DFT results

According to HSE06 (relaxed in HSE06), low-density a-InGaZnO<sub>4</sub> (5.53 g/cm³) with interstitial H (168-atom sample no. 3, Fermi level at the conduction band minimum, against ½H2) (remark: a learned potential made the glass; the activation energy is too high, to judge by measurements; the highest saddle's energy is only estimated) has a formation plus migration energy for long-range diffusion, from the lowest-energy site, charge state +1 of 0.45 eV.